Computed values

Task: estimate the harmonic transition-state theory on optB88-vdW//rev-vdW-DF2 result for the dissociation of Rh(CH2CHCH2)3* into Rh(CH2CHCH2)2* and CH2CHCH2* on the Rh(111) surface precovered with CH2CHCH2 at 3.2 nm⁻² (1.57 nm² surface supercell) (remark: the same calculation in rev-vdW-DF2 missed its lab check on clean surfaces' barriers; only an estimate, as no saddle converged; may be too fast, as any rise to the separated fragments isn't counted).
Answer: log10 of the forward rate constant in s⁻¹ (200 °C) 1.1, log10 of the forward rate constant in s⁻¹ (300 °C) 3.1, log10 of the forward rate constant in s⁻¹ (400 °C) 4.5 and log10 of the reaction probability per collision from the gas (300 °C, if the layer doesn't block it) -9.3

Q: What does harmonic transition-state theory on optB88-vdW//rev-vdW-DF2 give for the reaction HCOOH* → COOH* + H* on Ir(211) precovered with 1.6 (MeCp) per nm² (1.82 nm² cell) (remark: the same calculation in rev-vdW-DF2 missed its lab check on clean surfaces' barriers)?
A: The log10 of the forward rate constant in s⁻¹ (200 °C) is 10.8, the log10 of the forward rate constant in s⁻¹ (300 °C) is 11.1, the log10 of the forward rate constant in s⁻¹ (400 °C) is 11.3 and the log10 of the backward rate constant in s⁻¹ (300 °C, per site at unit coverages) is 2.2.